Simulation summary

Q: What does r2SCAN+rVV10 give for Mo_Zr in free-standing monolayer 1T-ZrS2 (remark: such values missed their lab check)?
A: The (0/-1) acceptor level above the valence band is 0.82 eV, the (0/-1) acceptor level below the conduction band is 0.72 eV and the vacuum-aligned ε(0/-1) is -5.98 eV.